Computed values

surface step Cu(P(CH₃)₃)_ads → Cu_ads + P(CH₃)₃_ads on Al/Cu-terminated θ-CuAl₂(101)
functional: optB88-vdW//rev-vdW-DF2
remark: the same calculation in rev-vdW-DF2 missed its lab check
activation barrier from the adsorbed reactant: 0.70 eV

C on O's site with added H near the interface of amorphous Al2O3 on β-Ga2O3(-201), 0.8 Å into the β-Ga2O3 from interface 1
functional: TASK
remark: one site in one model; the passivant doesn't stay bonded at the defect; the same calculation in HSE06 missed its lab check
transition level above valence band of β-Ga2O3 (+1/-1): 1.76 eV

AlN (No. 186), S_N at the perfect basal screw dislocation, Burgers vector 1/3⟨11-20⟩, line along ⟨11-20⟩, core structure: shuffle set, in the middle of a six-membered ring, one defect per 12.4 Å of line
functional: r2SCAN
distance from S to its nearest atom (at the core, charge +1): 2.26 Å
Löwdin charge of S (at the core, charge +1): -0.25 e
distance of its best site from the core's centre (charge +1): 1.4 Å
excess Voronoi volume of its best site in the clean core (charge +1): 4.6 %

W₂C (No. 162), O diffusing interstitially
functional: r2SCAN
remark: not checked against measurements
migration barrier for diffusion within the (001) plane (without zero-point energy): 1.06 eV
migration barrier for diffusion within the (001) plane (with zero-point energy): 1.02 eV

NiSi(010) surface step CH₃N(CH₃)CH₂C(CH₃)O(ad) → CH₃N(CH₃)CH₂C(CH₂)O(ad) + H(ad) (Ni/Si-terminated, cell edges b < a < c)
functional: harmonic transition-state theory on r²SCAN+rVV10//rev-vdW-DF2
remark: the same calculation in rev-vdW-DF2 missed its lab check on barriers
log10 of the forward rate constant in s⁻¹ (200 °C): -0.2
log10 of the forward rate constant in s⁻¹ (300 °C): 2.1
log10 of the forward rate constant in s⁻¹ (400 °C): 3.7
log10 of the backward rate constant in s⁻¹ (300 °C, per site at unit coverages): 5.1
log10 of the reaction probability per collision from the gas (300 °C): 0.0

β-Ga₂O₃, Re_Ga center, on the Ga site with 6 O neighbours at a mean 2.00 Å, net spin 1 μB at charge +3 and 2 μB at charge +2
functional: HISS
remark: the carrier changes its orbital on the way; such barriers missed their lab check, and real ones can be far lower
Marcus capture barrier (electron capture at charge +3): 1.83 eV

monoclinic HfO2 (P21/c), As on O's site, threefold O site, charge +1, As relaxed off the site, like an interstitial beside a vacancy, no free-carrier scattering, 1e20 defects/cm³
functional: PBEsol (partly with r²SCAN force constants) + T-matrix and Boltzmann transport
remark: the same calculation in r2SCAN missed its lab check on dopants that give free carriers; the host's anharmonic force constants fit less well than usual
mean phonon-defect scattering rate from the mass change alone (1.5 THz): 0.19 ns⁻¹
mean phonon-defect scattering rate from the mass change alone (2 THz): 0.82 ns⁻¹
mean phonon-defect scattering rate from the mass change alone (3 THz): 21 ns⁻¹
mean phonon-defect scattering rate from the mass change alone (4 THz): 13 ns⁻¹
mean phonon-defect scattering rate from the mass change alone (6 THz): 26 ns⁻¹
mean phonon-defect scattering rate from the mass change alone (8 THz): 45 ns⁻¹

a free film of α-PbO2-type (Pbcn) GeO2, with water at a chemical potential of -1.0 eV from a free molecule's energy at 0 K, from bulk and surface energies alone
functional: r²SCAN+rVV10
remark: this method missed its lab check; rough under about 2 nm
thickness below which it is more stable than the rutile (P42/mnm) phase (at that phase's density): 0.68 nm

CoSi₂ (No. 225), one added atom of iridium, having taken the site of one Co, which it pushed off
functional: RPBE + defect scattering theory
remark: not checked against measurements; less reliable, as a host atom has left its site
residual resistivity in the dilute limit: 8.73 μΩ cm per at.%

Hg-doped GaN (P63mc, 2.78% of Ga sites substituted, 1.2×10²¹ cm⁻³), periodic array of neutral dopants, at the undoped r2SCAN lattice, no spin-orbit coupling
functional: HSE06 on r²SCAN geometries
remark: not checked against measurements; the valence band edge is ill-defined
calculated mean energy of the second-lowest minority-spin impurity band in the gap (above the valence band edge): 0.69 eV
calculated bottom of the second-lowest minority-spin impurity band in the gap (above the valence band edge): 0.66 eV
calculated top of the second-lowest minority-spin impurity band in the gap (above the valence band edge): 0.80 eV
filling of the second-lowest minority-spin impurity band in the gap: 25 %
share on Hg of the second-lowest minority-spin impurity band in the gap: 15 %
share on Hg's neighbors of the second-lowest minority-spin impurity band in the gap: 47 %

gaseous RhMeCl2, name: dichloro(methyl)rhodium
functional: G0W0@ωB97X-D3(BJ)//ωB97X-D3(BJ)
remark: not checked against measurements; a ground state's spin is unsure
binding energy of occupied level 13 (counted from the highest, with levels of like energy grouped): 12.9 eV
binding energy of occupied level 14 (counted from the highest, with levels of like energy grouped): 13.6 eV
binding energy of occupied level 15 (counted from the highest, with levels of like energy grouped): 13.7 eV
binding energy of occupied level 16 (counted from the highest, with levels of like energy grouped): 14.3 eV
binding energy of occupied level 17 (counted from the highest, with levels of like energy grouped): 14.8 eV
binding energy of occupied level 18 (counted from the highest, with levels of like energy grouped): 15.5 eV

bare hexagonal La₂O₃(0001) surface, surface O atom (bonded to 3 La, and to Hf of the adsorbate; 0.4 Å above the adsorbate-free surface's top heavy atom) beside intact adsorbed HfCl4, coverage 0.83 per nm²
functional: r²SCAN+rVV10
shortest bond length O-La: 2.52 Å
longest bond length O-La: 2.68 Å
bond length O-Hf (to the adsorbate): 1.89 Å

gaseous TaCl4(NiPr2), name: tetrachloro(diisopropylamido)tantalum
functional: binary-encounter-Bethe (BEB) theory on Hartree-Fock orbitals with an ωB97M-V threshold
remark: not checked against measurements
total electron-impact ionization cross section at 10 eV: 0.111 Å²
total electron-impact ionization cross section at 12 eV: 0.467 Å²
total electron-impact ionization cross section at 15 eV: 2.93 Å²
total electron-impact ionization cross section at 20 eV: 10.3 Å²
total electron-impact ionization cross section at 30 eV: 21.1 Å²
total electron-impact ionization cross section at 50 eV: 30.3 Å²

amorphous In-Ga-Zn-O (In:Ga:Zn = 3:1:2), O atom (of a hydroxyl; neighbours Ga at 1.83 Å (which has 4 O), In at 2.19 Å (6 O); H at 0.973 Å; 0.97 Å from the defect) at interstitial H (charge -1; as a hydroxyl; nearest metals Ga at 2.3 Å, In at 2.6 Å, In at 2.8 Å, In at 2.8 Å and Ga at 3.0 Å)
functional: HSE06 ΔSCF on r²SCAN geometries
remark: a learned potential made the glass; it may ionize in a larger cell; metals trap two of the electrons, and in HSE06 such forms are almost never as stable as charge +1; without the cell's charged background, about 0.2 eV higher per unit of positive charge
core-level O 1s binding-energy shift (relative to its element's mean in the defect-free film): 1.53 eV

wurtzite Al₀.₆₇Sc₀.₃₃N(0001) film sandwiched between two Pt(111) electrodes under short-circuit boundary conditions, 8 cation planes thick, ordered alloy with zigzag chains of the rarer cation, fcc Pt strained to fit the film, single domain, with In in place of all the outermost cations at its top interface, polarized away from the top interface
functional: LDA on r²SCAN+rVV10 geometries
remark: the same calculation in HSE06 missed its lab check; an interface reacted
electron barrier (interface that the polarization points away from): 2.06 eV
electron barrier (interface that the polarization points toward): 1.66 eV
hole barrier (interface that the polarization points away from): 0.58 eV
hole barrier (interface that the polarization points toward): 0.98 eV

a-SiOCN (11 at.% H, Si₄₀O₄₀N₁₈C₁₀H₁₄ supercell), reaction Si-O + HCl → Si-Cl + H-O of one molecule with one Si-O bond, at one 1.62 Å bond picked as typical, with the attacked Si bonded to 3 O and 1 N, and the leaving O to 2 Si at an angle of 120° to the bond
functional: rev-vdW-DF2 on r²SCAN+rVV10 geometries
remark: barely checked against measurements; the glass is a bond-switching model; probably about 0.2 eV too low, to judge by coupled cluster on molecules; the attacked bond doesn't fully break; a higher saddle may lie on the way
transition-state energy (relative to the free gas and the empty glass): 1.80 eV
activation barrier (from the molecule's lowest state beside the bond): 1.94 eV